When ZrTeS<sub>4</sub> (No. 10) is calculated with PBEsol, the theoretical band gap is 0.97 eV. We ran r2SCAN on KLaHf2O6 (Amm2) (started as Amm2) and found that its theoretical band gap is 4.08 eV. We ran HSE06 on ZnMnIn<sub>2</sub>F<sub>6</sub> (No. 225) and found that its theoretical band gap is 3.68 eV. When Rh<sub>3</sub>Mn<sub>2</sub>Ge (No. 164) (pressure: 9 GPa) is calculated with r2SCAN, the theoretical band gap is 0.00 eV.